Calculated properties

low quartz SiO2(10-10) with 7.6 vicinal silanols per square nanometre, etch step (*O)2SiF2 + HF(g) + H2O(g) → (*O)SiF3 + *OH + H2O(g) (HF breaking the Si-O back bond, with H2O as the proton's relay; once the site has reacted with 1 HF), 1.31 nm² cell | HSE06-D3(BJ)//r²SCAN+rVV10 with a ωB97M-V cluster correction (remark: not checked against measurements) | coadsorption energy E_coads of both reactant molecules (negative = bound): -1.19 eV | E(separated products) − E(separated reactants): -0.27 eV | ΔE (separated reactants → adsorbed products): -0.26 eV